Simulation summary

amorphous In-Zn oxide (In:Zn = 1:1), Zn atom (bonded to 4 O at 1.88 to 2.07 Å), defect-free, quenched sample 6 by r²SCAN with semicore states (remark: such values missed their lab check; a learned potential made the glass) -> ⁶⁷Zn C_Q -31.2 MHz
a-GaZnO (Ga:Zn = 1:5), Zn atom (bonded to 3 O and 1 H; to 4 O without the defect; 1.74 Å from the defect) at an O vacancy holding two H (charge +2; as one H on metal and a hydroxyl; the missing O was bonded to 4 Zn; nearest metals Zn at 1.9 Å, Zn at 2.0 Å, Zn at 2.4 Å, Zn at 2.7 Å and Zn at 3.5 Å) by HSE06 on r²SCAN geometries (remark: such values missed their lab check; a learned potential made the glass) -> ⁶⁷Zn C_Q 22.5 MHz
a-InZnO (In:Zn = 1:2), Zn atom (bonded to 3 O at 1.85 to 1.91 Å), defect-free, quenched sample 7 by LAK on r²SCAN geometries (remark: such values missed their lab check; a learned potential made the glass) -> ⁶⁷Zn C_Q 56.2 MHz
amorphous In-Zn oxide (In:Zn = 1:5), Zn atom (bonded to 4 O at 1.92 to 1.98 Å) (the higher in coupling of 2 such), defect-free, quenched sample 3 by LAK on r²SCAN geometries (remark: such values missed their lab check; a learned potential made the glass) -> ⁶⁷Zn C_Q 13.3 MHz
amorphous In-Ga-Zn oxide (In:Ga:Zn = 1:1:2), Zn atom (bonded to 4 O; 1.72 Å from the defect) at an O vacancy (charge +2; the missing O was bonded to 1 Ga and 3 Zn; nearest metals Zn at 1.7 Å, Zn at 2.4 Å, Ga at 2.4 Å, Zn at 3.0 Å and Ga at 3.3 Å) by r2SCAN (remark: such values missed their lab check; a learned potential made the glass; includes a lasting rearrangement of the glass) -> ⁶⁷Zn C_Q -18.7 MHz, electric field gradient asymmetry parameter 0.80
amorphous Ga-Zn oxide (Ga:Zn = 1:1), Zn atom (bonded to 4 O; 3.74 Å from the defect) at an O vacancy holding one H (charge +1; as H on metal; the missing O was bonded to 2 Ga and 1 Zn; nearest metals Ga at 1.8 Å, Ga at 2.7 Å, Zn at 3.0 Å, Zn at 3.5 Å and Ga at 3.6 Å) by HSE06 on r²SCAN geometries (remark: such values missed their lab check; a learned potential made the glass; the sign means little, as η is near 1) -> ⁶⁷Zn C_Q -19.4 MHz
a-InZnO (In:Zn = 1:3), Zn atom (bonded to 4 O at 1.94 to 2.07 Å) (the lower in coupling of 2 such), defect-free, quenched sample 5 by LAK on r²SCAN geometries (remark: such values missed their lab check; a learned potential made the glass) -> ⁶⁷Zn C_Q -15.7 MHz
a-InGaZnO (In:Ga:Zn = 1:3:6), Zn atom (bonded to 3 O; to 4 O without the defect; 2.74 Å from the defect) at an O vacancy holding two H (charge +2; as one H on metal and a hydroxyl; the missing O was bonded to 4 Zn; nearest metals Zn at 1.8 Å, Zn at 2.1 Å, Zn at 2.7 Å, Zn at 2.9 Å and Ga at 3.5 Å) by LAK on r²SCAN geometries (remark: such values missed their lab check; a learned potential made the glass) -> ⁶⁷Zn C_Q 51.4 MHz
a-GaZnO (Ga:Zn = 1:2), Zn atom (bonded to 4 O; 3.65 Å from the defect) at an O vacancy (charge +2; the missing O was bonded to 4 Zn; nearest metals Zn at 2.2 Å, Zn at 2.6 Å, Zn at 2.8 Å, Ga at 3.1 Å and Zn at 3.3 Å) by HSE06 on r²SCAN geometries (remark: such values missed their lab check; a learned potential made the glass; includes a lasting rearrangement of the glass) -> ⁶⁷Zn C_Q 25.7 MHz
a-InGaZnO (In:Ga:Zn = 5:1:3), Zn atom (bonded to 4 O; 3.84 Å from the defect) at an O vacancy holding two H (charge +2; as one H on metal and a hydroxyl; the missing O was bonded to 2 In, 1 Ga and 1 Zn; nearest metals In at 2.2 Å, Zn at 2.2 Å, In at 2.3 Å, Ga at 2.3 Å and In at 3.4 Å) by HSE06 on r²SCAN geometries (remark: such values missed their lab check; a learned potential made the glass) -> ⁶⁷Zn C_Q -22.2 MHz
a-GaZnO (Ga:Zn = 5:1), Zn atom (bonded to 4 O; 3.64 Å from the defect) at interstitial H (charge -1; as a hydroxyl; nearest metals Ga at 2.3 Å, Ga at 2.3 Å, Zn at 3.0 Å, Ga at 3.0 Å and Ga at 3.1 Å) by LAK on r²SCAN geometries (remark: such values missed their lab check; a learned potential made the glass; the structure isn't a minimum in HSE06; metals trap two of the electrons) -> ⁶⁷Zn C_Q 23.6 MHz